r2SCAN gives neutral antisite Mo on the Ge sublattice (Mo_Ge) (next to 4 Ge, 3 Mo and 1 Ta) in TaMo3Ge7Si [Pm, monoclinic] (calculated in a cell of 24 atoms) a mean outward relaxation of the nearest neighbours around the defect of 0.021 Å and a maximum host-atom displacement of 0.176 Å. r2SCAN gives a neutral Al vacancy (site 3 of 3) in InAl3P3As [Pmm2] (32-atom cell) a mean outward relaxation of the nearest neighbours around the defect of 0.042 Å and a maximum host-atom displacement of 0.155 Å. PBEsol predicts that neutral antisite Co on the Al sublattice (Co_Al) in Ti2IrCo2PtAl2 [P-4m2, tetragonal] (calculated in a cell of 32 atoms) has a mean outward relaxation of the nearest neighbours around the defect of 0.033 Å and a maximum host-atom displacement of 0.118 Å. r2SCAN gives neutral antisite Hg on the Cd sublattice (Hg_Cd) (site 3 of 5) in Cd5Hg2Se7 [P1, triclinic] (calculated in a cell of 28 atoms) a mean outward relaxation of the nearest neighbours around the defect of 0.020 Å and a maximum host-atom displacement of 0.025 Å. r2SCAN gives a neutral missing Fr atom (V_Fr) (next to 6 Br) in ordered FrCl0.25Br0.75 [Pm-3m, cubic] (calculated in a cell of 32 atoms) a mean outward relaxation of the nearest neighbours around the defect of 0.139 Å and a maximum host-atom displacement of 0.139 Å. r2SCAN gives neutral antisite Al on the In sublattice (Al_In) in ordered LiIn0.5Al0.5Se2 [I-42m, tetragonal] (calculated in a cell of 40 atoms) a mean outward relaxation of the nearest neighbours around the defect of -0.187 Å and a maximum host-atom displacement of 0.187 Å. r2SCAN predicts that neutral antisite Ta on the Ir sublattice (Ta_Ir) in TaIrCu4 [F-43m, cubic] (calculated in a cell of 24 atoms) has a mean outward relaxation of the nearest neighbours around the defect of 0.011 Å and a maximum host-atom displacement of 0.081 Å. PBEsol gives a neutral missing O atom (V_O) (next to 5 Li and 1 Np) in Li4NpO5 [I4/m, tetragonal] (calculated in a cell of 30 atoms) a mean outward relaxation of the nearest neighbours around the defect of 0.208 Å and a maximum host-atom displacement of 0.281 Å. r2SCAN gives neutral antisite Ga on the As sublattice (Ga_As) (site 1 of 2) in Ga6NP3As2 [Pm, monoclinic] (calculated in a cell of 24 atoms) a mean outward relaxation of the nearest neighbours around the defect of 0.029 Å and a maximum host-atom displacement of 0.066 Å. r2SCAN gives a neutral missing Pd atom (V_Pd) (site 1 of 3) in FePd3 [I4/mmm, tetragonal] (calculated in a cell of 32 atoms) a mean outward relaxation of the nearest neighbours around the defect of -0.052 Å and a maximum host-atom displacement of 0.116 Å. r2SCAN gives neutral antisite Al on the Ga sublattice (Al_Ga) (site 1 of 3) in ordered Sc0.25Ga0.375Al0.375N [Pm, monoclinic] (calculated in a cell of 32 atoms) a mean outward relaxation of the nearest neighbours around the defect of -0.051 Å and a maximum host-atom displacement of 0.054 Å. r2SCAN predicts that a neutral missing In atom (V_In) (11-fold site) in Zr2In9 [P-3, trigonal] (calculated in a cell of 33 atoms) has a mean outward relaxation of the nearest neighbours around the defect of -0.095 Å and a maximum host-atom displacement of 0.248 Å. HSE06 predicts that neutral antisite S on the Se sublattice (S_Se) in ordered Cd0.75Zn0.25S0.75Se0.25 [Amm2, orthorhombic] (calculated in a cell of 32 atoms) has a mean outward relaxation of the nearest neighbours around the defect of -0.082 Å and a maximum host-atom displacement of 0.091 Å. r2SCAN predicts that a neutral missing Ge atom (V_Ge) (site 1 of 4) in ordered Si0.5Ge0.5 [R3, rhombohedral] (calculated in a cell of 48 atoms) has a mean outward relaxation of the nearest neighbours around the defect of -0.260 Å and a maximum host-atom displacement of 0.289 Å. r2SCAN gives neutral antisite Ge on the Pd sublattice (Ge_Pd) (4-fold site) in CaPd2GeSi [P4/nmm, tetragonal] (calculated in a cell of 40 atoms) a mean outward relaxation of the nearest neighbours around the defect of 0.055 Å and a maximum host-atom displacement of 0.066 Å. r2SCAN gives a neutral missing Hf atom (V_Hf) in ScHf2Ir9 [P4/mmm, tetragonal] (calculated in a cell of 24 atoms) a mean outward relaxation of the nearest neighbours around the defect of -0.096 Å and a maximum host-atom displacement of 0.159 Å. HSE06 gives a neutral S vacancy in K2HSBr [P21/m] (40-atom cell) a mean outward relaxation of the nearest neighbours around the defect of -1.342 Å and a maximum host-atom displacement of 1.343 Å. r2SCAN gives neutral antisite Au on the Ge sublattice (Au_Ge) (site 2 of 3) in Ca2Ir3AuGe4 [P-4m2, tetragonal] (calculated in a cell of 30 atoms) a mean outward relaxation of the nearest neighbours around the defect of 0.150 Å and a maximum host-atom displacement of 0.154 Å. r2SCAN gives a neutral missing Al atom (V_Al) (site 1 of 3) in ordered In0.25Al0.75P [R3m, rhombohedral] (calculated in a cell of 32 atoms) a mean outward relaxation of the nearest neighbours around the defect of 0.033 Å and a maximum host-atom displacement of 0.380 Å. r2SCAN predicts that a neutral missing Si atom (V_Si) (site 2 of 4) in TiNi3Si4 [Pm, monoclinic] (calculated in a cell of 32 atoms) has a mean outward relaxation of the nearest neighbours around the defect of -0.062 Å and a maximum host-atom displacement of 0.463 Å. r2SCAN predicts that a neutral missing Ti atom (V_Ti) (next to 6 Al, 2 Cu and 4 Ti) in Ti6CuAl5 [Cmmm, orthorhombic] (calculated in a cell of 36 atoms) has a mean outward relaxation of the nearest neighbours around the defect of -0.022 Å and a maximum host-atom displacement of 0.070 Å. r2SCAN gives a neutral missing O atom (V_O) (site 3 of 4) in ordered HfTa0.5Nb0.5O4 [Cmm2, orthorhombic] (calculated in a cell of 24 atoms) a mean outward relaxation of the nearest neighbours around the defect of -0.144 Å and a maximum host-atom displacement of 0.319 Å. r2SCAN predicts that a neutral Sn vacancy (next to 3 Ge and 1 Si) in Sn5Ge6Si5 [P3m1] (64-atom cell) has a mean outward relaxation of the nearest neighbours around the defect of -0.315 Å and a maximum host-atom displacement of 0.332 Å. r2SCAN predicts that a neutral missing In atom (V_In) (site 4 of 5) in Ba2AgIn7 [P-4m2, tetragonal] (calculated in a cell of 30 atoms) (remark: doubtful: a label or description may not fit the structure that was computed) has a mean outward relaxation of the nearest neighbours around the defect of -0.598 Å. r2SCAN predicts that neutral antisite Ti on the Pd sublattice (Ti_Pd) (next to 10 Pd and 2 Ti) in TiPd7 [Fm-3m, cubic] (calculated in a cell of 32 atoms) has a mean outward relaxation of the nearest neighbours around the defect of -0.013 Å and a maximum host-atom displacement of 0.183 Å. r2SCAN predicts that a neutral missing Ag atom (V_Ag) in Ag2CrGaO4 [C2/m, monoclinic] (calculated in a cell of 32 atoms) has a mean outward relaxation of the nearest neighbours around the defect of 0.046 Å and a maximum host-atom displacement of 0.069 Å. r2SCAN gives neutral antisite Pb on the Tl sublattice (Pb_Tl) in Tl2PbHfS4 [C2/c, monoclinic] (calculated in a cell of 32 atoms) a mean outward relaxation of the nearest neighbours around the defect of -0.040 Å and a maximum host-atom displacement of 0.142 Å. r2SCAN gives neutral antisite Mg on the Ga sublattice (Mg_Ga) (site 1 of 3) in MgGa5 [C2/m, monoclinic] (calculated in a cell of 36 atoms) a mean outward relaxation of the nearest neighbours around the defect of 0.006 Å and a maximum host-atom displacement of 0.161 Å. r2SCAN gives a neutral Si vacancy in Zr6FeSi2 [P31m] (27-atom cell) a mean outward relaxation of the nearest neighbours around the defect of 0.050 Å and a maximum host-atom displacement of 0.117 Å. PBEsol predicts that a neutral missing Fe atom (V_Fe) in pyrite-type ferrous fluoride (calculated in a cell of 24 atoms) has a mean outward relaxation of the nearest neighbours around the defect of 0.262 Å and a maximum host-atom displacement of 0.266 Å. r2SCAN gives neutral antisite Ge on the Ga sublattice (Ge_Ga) in Ca3RhGa3Ge2 [P-62m, hexagonal] (calculated in a cell of 27 atoms) a mean outward relaxation of the nearest neighbours around the defect of 0.003 Å and a maximum host-atom displacement of 0.060 Å. r2SCAN predicts that a neutral missing Mo atom (V_Mo) in ordered ZrW0.5Mo0.5C2 [P2/m, monoclinic] (calculated in a cell of 32 atoms) has a mean outward relaxation of the nearest neighbours around the defect of 0.049 Å and a maximum host-atom displacement of 0.114 Å.